Compound & Case & Functional & Remark & Stable charge with the Fermi level at the VBM of Si0.75Ge0.25 [e] & Stable charge with the Fermi level at the CBM of Si0.75Ge0.25 [e] \\
\hline
an O vacancy with added F near the interface of SiO2 on Si0.75Ge0.25(001) strained to Si & 0.3 Å into the Si0.75Ge0.25 from interface 1 & HISS & one site in one model; shallow levels aren't counted & 1 & -1 \\
Se on Si's site near the interface of pseudomorphic Si0.75Ge0.25 on Si(001) & 2.1 Å into the Si0.75Ge0.25 from interface 1, at a site bonded to 4 Si & HSE06 & one site in one model; shallow levels aren't counted & 2 & 0.00 \\